formula & symmetry & system & method & remark & result & experiment \\
\hline
(110) CoRuSc$_{2}$ surface & Fm$\bar{3}$m & 4.4 Å film & PBEsol+SOC & - & average DOS within approximately ±0.2 eV of the Fermi level 1.506 states/eV per atom; maximum local spin moment 0.784 μ_B; magnitude of the largest atomic orbital magnetic moment 0.112 μ_B & - \\
RbCN$_{4}$HO & P$\bar{1}$ & substitutional P on the C site (PC), 1 in 6 & rMS-RPBEl & - & net spin magnetic moment per cell 1 μ_B; maximum local spin moment 0.159 μ_B & - \\
Ac$_{2}$MnNiO$_{6}$ & C2/m & - & vdW-DF2 & - & maximum local spin moment 2.819 μ_B & - \\
Al$_{5}$FeRu$_{4}$ & P4/mmm & - & PBEsol & - & average DOS within approximately ±0.4 eV of the Fermi level 0.807 states/eV per atom; spin polarization near E$_{F}$ -17.39 %; maximum local spin moment 0.983 μ_B & - \\
GaNb$_{4}$Se$_{2}$Te$_{6}$ & Imm2 & - & optB88-vdW & - & average DOS within approximately ±0.4 eV of the Fermi level 0.481 states/eV per atom & - \\
Ba$_{3}$N$_{2}$NiO & P4/mmm & neutral native Ba interstitial (Ba$_{\mathrm{i}}$), 28-atom cell & r²SCAN & - & maximum change in position of a host atom 1.315 angstrom & - \\
(110) AuBiSr surface & F$\bar{4}$3m & 7.5 Å film & HSE06 & doubtful: it includes the strain energy of another functional's geometry & surface formation energy 0.50 J m-2 & - \\
SbSn$_{3}$Y$_{2}$ & I4$_{1}$/amd & neutral Y vacancy (VY), 24-atom cell & LDA & - & average DOS within approximately ±0.4 eV of the Fermi level 0.507 states/eV per atom & - \\
(110) Ga$_{5}$Ti$_{4}$V surface & P4/mmm & 7.7 Å film & HSE06 & - & workfunction 4.15 eV & - \\
W3Mo2Ni & Amm2 & (010) surface, 4.8 Å film & PBEsol & - & average DOS within approximately ±0.2 eV of the Fermi level 1.223 states/eV per atom & - \\
(100) Ag$_{2}$NiO$_{2}$Se$_{2}$Sr$_{2}$ surface & I4/mmm & 4.0 Å film & PBEsol+SOC & - & total magnetic moment per atom 0.17 Bohr magnetons per atom & - \\
MoSe$_{4}$Sn & Cm & neutral Sn vacancy (VSn), 36-atom cell, from the pure elements & OFR2 & doubtful: it includes the strain energy of another functional's geometry & defect formation enthalpy ΔH$_{f}$ 1.39 eV & - \\
MoRuSi$_{3}$VZr$_{3}$ & Pm & - & PBEsol & - & cell volume per atom 16.0 Å^3/atom & - \\
C$_{8}$Si$_{7}$Sn & C2 & substitutional B on the C site (BC) (site 1 of 4), 1 in 24 & r2SCAN+D3(BJ)-ATM & doubtful: the cell isn't fully relaxed & substitutional energy 2.31 eV & - \\
Sc2S2BrI & Pmm2 & Se substituting for Br, 1 in 4 & MS1 & - & net spin magnetic moment per cell 1 μ_B; maximum local spin moment 0.492 μ_B & - \\
AuCl$_{2}$K & P6$_{3}$/mmc & - & PBEsol & - & calculated lowest direct bandgap 3.566 eV & - \\
Co$_{3}$Ru$_{2}$ & Immm & - & PBEsol & without LO-TO splitting & highest Γ-point phonon frequency 259 cm⁻¹ & - \\
Cu$_{2}$S$_{2}$Se$_{2}$SiZn & Fmm2 & substitutional Ga on the Si site (GaSi), 1 in 4 & HSE06 & - & calculated widest band gap in the vicinity of the Fermi level 1.865 eV; calculated electronic gap between occupied and empty levels 0.000 eV & - \\
MgS$_{5}$SeZn$_{5}$ & P3m1 & neutral S vacancy (VS) (site 3 of 5), 36-atom cell, from the pure elements & HSE06 & doubtful: it includes the strain energy of another functional's geometry & defect formation enthalpy ΔH$_{f}$ 4.11 eV & - \\
Pb7SnS8 & P4/mmm & neutral S-on-Pb antisite (site 4 of 4), 32-atom cell & HSE06 & doubtful: the moment doesn't fit the electron count, so bands are partly filled on this k-mesh & calculated electronic gap between occupied and empty levels 0.000 eV; net spin magnetic moment per cell 2.75 μ_B; maximum local spin moment 1.142 μ_B & - \\
GeSi3 & I-42d & (110) surface, 11.6 Å film, hydrogen-capped & HSE06 & - & calculated band gap 1.55 eV & - \\
Fe$_{10}$O$_{11}$ & P$\bar{1}$ & substitutional Os on the Fe site (OsFe) (site 3 of 5), 1 in 20 & HSE06 & not the ground state & average DOS within approximately ±0.4 eV of the Fermi level 0.038 states/eV per atom; spin polarization near E$_{F}$ -100 %; net spin magnetic moment per cell 80 μ_B; maximum local spin moment 3.979 μ_B & - \\
Ti4Mo3 & C2/m & (110) surface, 8.0 Å film & r²SCAN & - & average DOS within approximately ±0.2 eV of the Fermi level 1.160 states/eV per atom & - \\
niggliite (PtSn) & - & - & HSE06 & - & calculated band gap 0.00 eV & band gap 0 eV (B8_1, a metal, no gap) \\